Computed values

crystal & space group & case & method & calculated bandgap energy [eV] \\
\hline
Cd4 S4 Se1 Zn1 & R3m & (0001)-plane biaxial strain: +3.6%, cell clamped out of plane & HISS+SOC & 2.2 \\
Pb4Cd2S3Se3 & C2/m & +2.25% uniaxial strain along [010], other dimensions held & GW (G0W0@r2SCAN) & 1.0 \\